Crystal, Symmetry, Theory, Remark, Energy of mixing from Co8Pt and Fe8Pt in the I4/mmm structure [meV/atom]
Fe3Co5Pt, Imm2, hybrid DFT (HSE06), doubtful: it includes the strain energy of another functional's geometry, -1.586
Fe6Co2Pt, Immm, DFT-PBEsol, doubtful: the cell and its end members may not have kept one structure, -9.213